Ga at the (11-21)[1-100] symmetric tilt grain boundary of hcp Ru, most favorable segregation site, 1 solute per 0.84 nm² / r2SCAN / shortest Ga-Ru distance from the solute 2.53 Å / Bader charge of the Ga solute 0.43 e / Voronoi volume of the Ga solute 13.9 Å³